harmonic transition-state theory on RPBE//rev-vdW-DF2 predicts that CH₃C(CH₂)CH₃(ads) → CH₃C(CH)CH₃(ads) + H(ads) on the W(110) surface has a log₁₀ of the forward rate constant kf (s⁻¹) at 200 °C of 9.5, a log₁₀ of the forward rate constant kf (s⁻¹) at 300 °C of 10.2, a log₁₀ of the forward rate constant kf (s⁻¹) at 400 °C of 10.7, a log10 of the reverse rate constant in s⁻¹ at 300 °C, per site at unit coverages of 5.1 and a log10 of the reaction probability per incident gas molecule at 300 °C of -3.0.
harmonic transition-state theory on RPBE//rev-vdW-DF2 predicts that the reaction MoHO2F* + H* → MoO2F* + H2* on Mo(110) (remark: only an estimate, as no saddle converged) has a common logarithm of the rate constant of the forward reaction in s⁻¹ per site, at 200 °C and unit coverages of -3.7, a common logarithm of the rate constant of the forward reaction in s⁻¹ per site, at 300 °C and unit coverages of -0.6, a common logarithm of the rate constant of the forward reaction in s⁻¹ per site, at 400 °C and unit coverages of 1.6 and a log10 of the reverse rate constant in s⁻¹ at 300 °C, per site at unit coverages of 5.1.
harmonic transition-state theory on optB88-vdW//rev-vdW-DF2 predicts that the reaction C2H4* → CH2CH* + H* on Al-terminated θ-CuAl2(001) (remark: the same calculation in rev-vdW-DF2 missed its lab check on barriers) has a log₁₀ of the forward rate constant kf (s⁻¹) at 200 °C of -0.5, a log₁₀ of the forward rate constant kf (s⁻¹) at 300 °C of 1.9, a log₁₀ of the forward rate constant kf (s⁻¹) at 400 °C of 3.6, a log10 of the reverse rate constant in s⁻¹ at 300 °C, per site at unit coverages of 1.1 and a log10 of the reaction probability per incident gas molecule at 300 °C of -4.3.
harmonic transition-state theory on r2SCAN+rVV10//rev-vdW-DF2 predicts that the elementary step Ni(CH₂CHCH₂)₂* + H* → Ni(CH₂CHCH₂)* + CH₃CHCH₂* on Al/Ni-terminated NiAl(110) (remark: the same calculation in rev-vdW-DF2 missed its lab check on barriers) has a common logarithm of the rate constant of the forward reaction in s⁻¹ per site, at 200 °C and unit coverages of 5.8, a common logarithm of the rate constant of the forward reaction in s⁻¹ per site, at 300 °C and unit coverages of 7.3, a common logarithm of the rate constant of the forward reaction in s⁻¹ per site, at 400 °C and unit coverages of 8.4 and a log10 of the reverse rate constant in s⁻¹ at 300 °C, per site at unit coverages of 2.1.
harmonic transition-state theory on rev-vdW-DF2 predicts that the reaction Si2H6* → 2 SiH3* on Si-terminated Mo3Si(110) (remark: this method missed its lab check on barriers; an adsorbate has partly split; an earlier saddle may be higher) has a log₁₀ of the forward rate constant kf (s⁻¹) at 200 °C of 11.5, a log₁₀ of the forward rate constant kf (s⁻¹) at 300 °C of 11.7 and a log₁₀ of the forward rate constant kf (s⁻¹) at 400 °C of 11.8.
harmonic transition-state theory on rev-vdW-DF2 gives breakdown of RhCl(CO) already adsorbed on rhodium (111) into RhCl* and CO* (remark: this method missed its lab check on barriers; an earlier saddle may be higher) a log₁₀ of the forward rate constant kf (s⁻¹) at 200 °C of 7.5, a log₁₀ of the forward rate constant kf (s⁻¹) at 300 °C of 8.4, a log₁₀ of the forward rate constant kf (s⁻¹) at 400 °C of 9.0 and a log10 of the reverse rate constant in s⁻¹ at 300 °C, per site at unit coverages of 12.2.
harmonic transition-state theory on r2SCAN+rVV10//rev-vdW-DF2 predicts that SiCl₂ transfer from adsorbed cyclo[C(CH₂CH₃)(SiCl₂)CHCHCHCH] to the Si-terminated IrSi(011) surface (axes b < a < c) to leave adsorbed EtCp (remark: the same calculation in rev-vdW-DF2 missed its lab check on barriers) has a log₁₀ of the forward rate constant kf (s⁻¹) at 200 °C of 1.7, a log₁₀ of the forward rate constant kf (s⁻¹) at 300 °C of 3.8, a log₁₀ of the forward rate constant kf (s⁻¹) at 400 °C of 5.2 and a log10 of the reverse rate constant in s⁻¹ at 300 °C, per site at unit coverages of 3.5.
harmonic transition-state theory on rev-vdW-DF2 predicts that the reaction CH2OH* → CHOH* + H* on Ru(10-15) (remark: this method missed its lab check on barriers) has a log₁₀ of the forward rate constant kf (s⁻¹) at 200 °C of 9.8, a log₁₀ of the forward rate constant kf (s⁻¹) at 300 °C of 10.5, a log₁₀ of the forward rate constant kf (s⁻¹) at 400 °C of 10.9 and a log10 of the reverse rate constant in s⁻¹ at 300 °C, per site at unit coverages of 7.6.
harmonic transition-state theory on rev-vdW-DF2 predicts that the reaction C2H2* → CHC* + H* on Cu(111) (remark: this method missed its lab check on barriers) has a log₁₀ of the forward rate constant kf (s⁻¹) at 200 °C of -2.6, a log₁₀ of the forward rate constant kf (s⁻¹) at 300 °C of 0.3, a log₁₀ of the forward rate constant kf (s⁻¹) at 400 °C of 2.3, a log10 of the reverse rate constant in s⁻¹ at 300 °C, per site at unit coverages of 4.5 and a log10 of the reaction probability per incident gas molecule at 300 °C of -3.9.
harmonic transition-state theory on optB88-vdW//rev-vdW-DF2 gives the surface reaction CH₃NH₂(a) → CH₂NH₂(a) + H(a) on the Si termination of hexagonal MoSi₂(101̄1) (remark: the same calculation in rev-vdW-DF2 missed its lab check on barriers) a log₁₀ of the forward rate constant kf (s⁻¹) at 200 °C of -3.1, a log₁₀ of the forward rate constant kf (s⁻¹) at 300 °C of -0.4, a log₁₀ of the forward rate constant kf (s⁻¹) at 400 °C of 1.5 and a log10 of the reaction probability per incident gas molecule at 300 °C of -7.1.
harmonic transition-state theory on optB88-vdW//rev-vdW-DF2 predicts that CFO(ads) → CF(ads) + O(ads) on the Ir(111) surface (remark: the same calculation in rev-vdW-DF2 missed its lab check on barriers) has a log₁₀ of the forward rate constant kf (s⁻¹) at 200 °C of -6.2, a log₁₀ of the forward rate constant kf (s⁻¹) at 300 °C of -2.9, a log₁₀ of the forward rate constant kf (s⁻¹) at 400 °C of -0.6 and a log10 of the reverse rate constant in s⁻¹ at 300 °C, per site at unit coverages of -2.2.
harmonic transition-state theory on optB88-vdW//rev-vdW-DF2 gives the reaction Rh(Me-amd)(CO)2* + H* → Rh(CO)2* + HMe-amd* on Al/Rh-terminated RhAl(110) (HMe-amd: N,N'-dimethylacetamidine, Me-amd: N,N'-dimethylacetamidinate) (remark: the same calculation in rev-vdW-DF2 missed its lab check on barriers; the saddle is only one stage's, and another may be higher; DFT didn't follow the whole path) a common logarithm of the rate constant of the forward reaction in s⁻¹ per site, at 200 °C and unit coverages of 1.5, a common logarithm of the rate constant of the forward reaction in s⁻¹ per site, at 300 °C and unit coverages of 3.6, a common logarithm of the rate constant of the forward reaction in s⁻¹ per site, at 400 °C and unit coverages of 5.2 and a log10 of the reverse rate constant in s⁻¹ at 300 °C, per site at unit coverages of 3.8.
harmonic transition-state theory on rev-vdW-DF2 gives CCHCHCO(ads) → CCHCHC(ads) + O(ads) on the Ni(111) surface (remark: this method missed its lab check on barriers) a log₁₀ of the forward rate constant kf (s⁻¹) at 200 °C of 1.5, a log₁₀ of the forward rate constant kf (s⁻¹) at 300 °C of 3.4, a log₁₀ of the forward rate constant kf (s⁻¹) at 400 °C of 4.8 and a log10 of the reverse rate constant in s⁻¹ at 300 °C, per site at unit coverages of 1.7.
harmonic transition-state theory on optB88-vdW//rev-vdW-DF2 predicts that the reaction Al(N(CH3)2)(acac)* → Al(acac)* + N(CH3)2* on Al-terminated RuAl(100) (acac: acetylacetonate) (remark: the same calculation in rev-vdW-DF2 missed its lab check on barriers) has a log₁₀ of the forward rate constant kf (s⁻¹) at 200 °C of 1.8, a log₁₀ of the forward rate constant kf (s⁻¹) at 300 °C of 3.9, a log₁₀ of the forward rate constant kf (s⁻¹) at 400 °C of 5.4 and a log10 of the reverse rate constant in s⁻¹ at 300 °C, per site at unit coverages of 10.3.
harmonic transition-state theory on r2SCAN+rVV10//rev-vdW-DF2 gives Al(C₂H₅)F* → AlF* + C₂H₅* on Al-terminated Al₃Ta(110) (remark: the same calculation in rev-vdW-DF2 missed its lab check on barriers; the saddle has no imaginary mode on a rigid slab; the saddle is mainly another motion than the bond's breaking) a log₁₀ of the forward rate constant kf (s⁻¹) at 200 °C of 1.2, a log₁₀ of the forward rate constant kf (s⁻¹) at 300 °C of 3.3, a log₁₀ of the forward rate constant kf (s⁻¹) at 400 °C of 4.7 and a log10 of the reverse rate constant in s⁻¹ at 300 °C, per site at unit coverages of 10.6.
harmonic transition-state theory on r2SCAN+rVV10//rev-vdW-DF2 gives the reaction TaF₂* + H* → TaF* + HF* on Si-terminated TaSi₂(101̄2) (remark: the same calculation in rev-vdW-DF2 missed its lab check on barriers; the saddle is only one stage's, and another may be higher; DFT didn't follow the whole path) a common logarithm of the rate constant of the forward reaction in s⁻¹ per site, at 200 °C and unit coverages of -3.6, a common logarithm of the rate constant of the forward reaction in s⁻¹ per site, at 300 °C and unit coverages of -0.7, a common logarithm of the rate constant of the forward reaction in s⁻¹ per site, at 400 °C and unit coverages of 1.4 and a log10 of the reverse rate constant in s⁻¹ at 300 °C, per site at unit coverages of 10.3.
harmonic transition-state theory on optB88-vdW//rev-vdW-DF2 gives the reaction H2O* + O* → 2 OH* on Si-terminated Mo5Si3(110) (remark: the same calculation in rev-vdW-DF2 missed its lab check on barriers) a common logarithm of the rate constant of the forward reaction in s⁻¹ per site, at 200 °C and unit coverages of 8.1, a common logarithm of the rate constant of the forward reaction in s⁻¹ per site, at 300 °C and unit coverages of 8.7, a common logarithm of the rate constant of the forward reaction in s⁻¹ per site, at 400 °C and unit coverages of 9.2 and a log10 of the reverse rate constant in s⁻¹ at 300 °C, per site at unit coverages of 6.2.
harmonic transition-state theory on optB88-vdW//rev-vdW-DF2 predicts that decomposition of surface-bound SiCl₃F to SiCl₂F* and Cl* on Ru/Si-terminated CsCl-type RuSi (110) (remark: the same calculation in rev-vdW-DF2 missed its lab check on barriers; DFT didn't follow the whole path) has a log₁₀ of the forward rate constant kf (s⁻¹) at 200 °C of 4.6, a log₁₀ of the forward rate constant kf (s⁻¹) at 300 °C of 5.9, a log₁₀ of the forward rate constant kf (s⁻¹) at 400 °C of 6.8, a log10 of the reverse rate constant in s⁻¹ at 300 °C, per site at unit coverages of -1.7 and a log10 of the reaction probability per incident gas molecule at 300 °C of -6.3.
harmonic transition-state theory on optB88-vdW//rev-vdW-DF2 predicts that the reaction CH3CHC* → CH2CHC* + H* on Si-terminated C54-TiSi2(111) (remark: the same calculation in rev-vdW-DF2 missed its lab check on barriers) has a log₁₀ of the forward rate constant kf (s⁻¹) at 200 °C of 0.6, a log₁₀ of the forward rate constant kf (s⁻¹) at 300 °C of 2.8, a log₁₀ of the forward rate constant kf (s⁻¹) at 400 °C of 4.3 and a log10 of the reverse rate constant in s⁻¹ at 300 °C, per site at unit coverages of 5.5.
harmonic transition-state theory on RPBE//rev-vdW-DF2 predicts that the surface reaction SiICH₂CHCH₂_ads → CH₂CHCH₂_ads + SiI_ads at the Ni/Si-terminated (111) surface of NiSi (remark: the surface itself rearranges) has a log₁₀ of the forward rate constant kf (s⁻¹) at 200 °C of 4.3, a log₁₀ of the forward rate constant kf (s⁻¹) at 300 °C of 6.0 and a log₁₀ of the forward rate constant kf (s⁻¹) at 400 °C of 7.2.
harmonic transition-state theory on r2SCAN+rVV10//rev-vdW-DF2 gives the reaction Al(CH3)2Cl* → Al(CH3)2* + Cl* on Al-terminated γ-TiAl(110) precovered with 8.8 Cl per nm² (surface cell area 1.37 nm²) (remark: the same calculation in rev-vdW-DF2 missed its lab check on clean surfaces' barriers; the surface itself rearranges; the layer rearranges into a lower form than its reference; an adsorbed state may be short-lived; the barrier may be far too high, as the path may not begin at the reactant's lowest pose; counts from the reactant's rearranged layer; the search may have missed a lower arrangement of the layer; may include a further rebuilding of the surface; the layer is metastable; getting through the layer probably has a higher barrier; the slab's lower magnetic state isn't used; may be too fast, as any rise to the separated fragments isn't counted) a log₁₀ of the forward rate constant kf (s⁻¹) at 200 °C of -0.8, a log₁₀ of the forward rate constant kf (s⁻¹) at 300 °C of 1.0 and a log₁₀ of the forward rate constant kf (s⁻¹) at 400 °C of 2.3.
harmonic transition-state theory on optB88-vdW//rev-vdW-DF2 predicts that the decomposition of adsorbed SiI₂N(C(CH₃)(NCH₃))(CH₃) to adsorbed SiIN(C(CH₃)(NCH₃))(CH₃) and an adsorbed iodine atom on the silicon-terminated (111) surface of NiSi₂ (remark: the same calculation in rev-vdW-DF2 missed its lab check on barriers; no saddle was found on the path) has a log₁₀ of the forward rate constant kf (s⁻¹) at 200 °C of 12.9, a log₁₀ of the forward rate constant kf (s⁻¹) at 300 °C of 13.0, a log₁₀ of the forward rate constant kf (s⁻¹) at 400 °C of 13.1 and a log10 of the reverse rate constant in s⁻¹ at 300 °C, per site at unit coverages of 9.4.
harmonic transition-state theory on RPBE//rev-vdW-DF2 predicts that the elementary step Ti(NH)I₄* + H* → Ti(NH)I₃* + HI* on N/Ti-terminated TiN(100) (remark: the barrier may be too low, as DFT didn't follow the whole path) has a common logarithm of the rate constant of the forward reaction in s⁻¹ per site, at 200 °C and unit coverages of 0.3, a common logarithm of the rate constant of the forward reaction in s⁻¹ per site, at 300 °C and unit coverages of 2.5, a common logarithm of the rate constant of the forward reaction in s⁻¹ per site, at 400 °C and unit coverages of 4.1 and a log10 of the reverse rate constant in s⁻¹ at 300 °C, per site at unit coverages of 3.8.
harmonic transition-state theory on RPBE//rev-vdW-DF2 gives the conversion of Mo(NH)F* and H* to Mo(NH)* and HF* on the mixed Mo–N termination of β-Mo₂N(001) (remark: the barrier may be far too high, as the path may not begin at the reactant's lowest pose) a common logarithm of the rate constant of the forward reaction in s⁻¹ per site, at 200 °C and unit coverages of -13.6, a common logarithm of the rate constant of the forward reaction in s⁻¹ per site, at 300 °C and unit coverages of -8.8 and a common logarithm of the rate constant of the forward reaction in s⁻¹ per site, at 400 °C and unit coverages of -5.4.